{"compound": "dangling bond on an N atom bonded to two Si, near Si3N4/polar-GaN interfaces", "system": "3.3 Å into the amorphous Si3N4 from interface 1, the Ga face, (0001), of GaN against Si3N4, total charge 0, reaction: N• + H2 → N-H + H", "method": "r²SCAN + harmonic transition-state theory", "remark": "one path at one site in one model; only H's modes are counted; no tunnelling; not checked against measurements", "deuterium kinetic isotope effect (kH/kD) on the forward rate constant at 125 °C": 3.5, "deuterium kinetic isotope effect (kH/kD) on the forward rate constant at 400 °C": 2.5, "reverse-rate isotope ratio, H over D, at T = 125 °C": 2.6, "reverse-rate isotope ratio, H over D, at T = 400 °C": 2.0}
{"compound": "HCOOH* → COOH* + H* on Rh(111) at a MeCp precoverage of 1.9 nm⁻²", "system": "supercell area of 1.57 nm²", "method": "optB88-vdW//rev-vdW-DF2", "remark": "the same calculation in rev-vdW-DF2 missed its lab check on clean surfaces' barriers; any barrier to entering the layer is left out", "ETS − E(gas-phase reactant) [eV]": -0.28}
{"compound": "amorphous Ga-Zn oxide (Ga:Zn = 1:5)", "system": "O atom (bonded to 2 Ga and 2 Zn; to 2 Ga and 1 Zn without the defect; 2.35 Å from the defect) at an O vacancy (charge 0; the missing O was bonded to 1 Ga and 3 Zn; nearest metals Zn at 1.6 Å, Ga at 1.6 Å, Zn at 2.4 Å, Zn at 2.4 Å and Ga at 3.2 Å)", "method": "LAK on r²SCAN geometries", "remark": "such values missed their lab check; a learned potential made the glass", "nuclear quadrupole coupling constant C_Q of ¹⁷O [MHz]": -3.20}
{"compound": "a-InGaO (In:Ga = 2:1)", "system": "O atom (bonded to 3 In; 3.03 Å from the defect) at an O vacancy (charge 0; the missing O was bonded to 2 In and 1 Ga; nearest metals In at 1.9 Å, In at 2.1 Å, Ga at 2.2 Å, In at 3.6 Å and In at 3.6 Å)", "method": "DFT (r2SCAN)", "remark": "such values missed their lab check; a learned potential made the glass; it may ionize in a larger cell", "nuclear quadrupole coupling constant C_Q of ¹⁷O [MHz]": 5.33, "asymmetry parameter η of the electric field gradient tensor": 0.18}